When tetragonal Sr₃CoFe₂O₆ in P4/mmm, no. 123 is calculated with HSE06, the magnetic moment per atom is 0.84 μB/atom.
We ran PBEsol on monoclinic Ta₄Ru₂N₃ in C2/m, no. 12 (+0.75% biaxial strain parallel to (001)) and found that its DOS near EF (about ±0.2 eV) is 0.581 states/eV per atom, its strain energy is 1.589 meV/atom and its direction-averaged in-plane stress σip (positive for tension) is 3.010 GPa.
We ran LDA on hexagonal NbMoS₄ in P6̄m2, no. 187 (+4.5% biaxial strain parallel to (0001)) and found that its DOS near EF (about ±0.2 eV) is 0.496 states/eV per atom.
When orthorhombic AgAl in Pmmn, no. 59 (+2.4% biaxial strain parallel to (010)) is calculated with PBE, the first-shell Ag bond distance (max.) is 3.174 Å and the lattice strain Δd/d0 of the (010) planes is -3.411 %.